We ran DFT-r2SCAN on Sr3Au7Ge4 in Imm2 and found that its minimum gold–germanium bond distance d<sub>min</sub> is 2.59 Å, its shortest Ge–Ge bond length is 2.66 Å, its shortest Au–Au bond length is 2.80 Å, its minimum strontium–gold bond distance d<sub>min</sub> is 3.12 Å and its minimum strontium–germanium bond distance d<sub>min</sub> is 3.21 Å. When Y6BiAs2Te3 in C2/m is calculated with r²SCAN+rVV10, the density of states at the Fermi level with spin-orbit coupling is 0.33 per eV per atom. When Pt<sub>3</sub>CrTe<sub>8</sub> in #12 is calculated with DFT-HSE06, the calculated bandgap energy is 0.00 eV. We ran DFT-HSE06 on Ag3NpI2Cl6 in C2/m and found that its calculated band gap in one spin channel is 3.26 eV.